Formula; System; Functional; Result
clean (110) facet of W; "reaction [C4H7O]* + Hf(NMe2)4 → NMe2* + [C4H7O]Hf(NMe2)3* (Hf(NMe2)4 = tetrakis(dimethylamido)hafnium) at a full inhibitor layer of butanal (bound by butanal → C4H7O* + ½ H2; 4.0 per nm²), less one molecule per cell,, simulation cell cross-section 1.48 nm²"; r2SCAN+rVV10; "reacting Hf–O bond distance at the saddle point 2.26 Å; reacting Hf–N bond distance at the saddle point 2.43 Å; reacting N–W bond distance at the saddle point 2.56 Å; reacting O–W bond distance at the saddle point 2.24 Å"
clean (0001) facet of Ru; "reaction [CHO2]* + HfCp(NMe2)3 → NMe2* + [CHO2]Hf(C5H5)(NMe2)2* (HfCp(NMe2)3 = (cyclopentadienyl)tris(dimethylamido)hafnium) at a full inhibitor layer of HCOOH (bound by HCOOH → CHO2* + ½ H2; 7.6 per nm²), less one molecule per cell,, simulation cell cross-section 1.57 nm²"; r2SCAN+rVV10; "reacting Hf–O bond distance at the saddle point 2.21 Å; reacting Hf–N bond distance at the saddle point 2.74 Å; reacting N–Ru bond distance at the saddle point 2.86 Å"